DFT results

Al2Se3 (space group Cmc2_1, #36) by PET-OMat-S+D3(BJ) (machine-learned potential) -> heat of formation -0.82 eV per atom; vs lab value: Al2Se3 (monoclinic, Cc): formation enthalpy -566.9 kJ/mol (298.15 K)
VMo2 (space group C2/m), (001) surface, 13.1 Å film by LDA -> density of states N(E) averaged over approximately E_F ± 0.2 eV 0.714 states/eV per atom
Al4GaIr (space group Fddd, #70), ruthenium replacing iridium, substituted fraction x = 1/4 by HSE -> substitution energy E_sub 1.28 eV
MgSc3O (space group Pm-3m, #221) by HSE -> density of states N(E) averaged over approximately E_F ± 0.4 eV 0.453 states/eV per atom, Hill shear modulus 70.01 GPa, Young's modulus (Voigt–Reuss–Hill average) 167.1 GPa, c11 162.3 GPa, c12 55.21 GPa, c44 83.78 GPa
RhRuSr2Si2 (space group P-4m2, #115), neutral silicon vacancy, 24-atom supercell by HISS -> density of states N(E) averaged over approximately E_F ± 0.4 eV 0.346 states/eV per atom
Ir5Co (space group P-62m), (10-10) surface, 8.1 Å film by GGA-PBEsol (remark: not the ground state) -> surface energy γ 3.32 J/m^2
CuNa2As (space group Cmcm, #63), neutral sodium vacancy, 32-atom supercell by HSE -> calculated width of the largest electronic gap close to E_F 1.212 eV, calculated ε(lowest unoccupied) − ε(highest occupied) 0.000 eV
Ba3RhC3N3 (space group P63/m), (0001) surface, 11.5 Å film by vdW-DF-cx (remark: doubtful: it includes the strain energy of another functional's geometry) -> surface energy γ 0.77 J/m^2
Ga2Ge2O7 (space group C2/m, #12) by HSE -> heat of formation -1.75 eV per atom
(010)-oriented BeK2O2 surface (space group P2_1/c, #14), 8.6 Å slab by r²SCAN -> calculated lowest direct band-gap energy E_dir 2.562 eV
AgIn2PSe2 (space group I-4m2), S substituting for Se, 1 in 10 by HSE -> a-axis length 4.191 Å, cell parameter along the c axis 18.54 Å, mean distance between the dopant and its 4 nearest neighbours 2.533 Å, volume change per atom -0.870 %
FeCoNiGa (space group I-4m2), Au substituting for Co, 1 in 8 by PBEsol+DMFT -> max. long-lived d moment (PM state) 2.373 Bohr magnetons, largest instantaneous d-shell magnetic moment 2.626 Bohr magnetons
(101)-oriented YB2C2 surface (space group I4/mcm, #140), 8.5 Å slab by GGA-PBEsol -> surface energy γ 1.85 J/m^2
(010)-oriented orthorhombic InAgSe2 surface, 17.1 Å slab by GGA-PBEsol -> IP 5.44 eV
(11-20)-oriented AuPt2Fe surface (space group R-3m, #166), 6.9 Å slab by r²SCAN -> surface energy γ 1.80 J/m^2
Au3Pt (space group Pmmm, #47) by TM (remark: doubtful: it includes the strain energy of another functional's geometry) -> heat of formation 0.03 eV per atom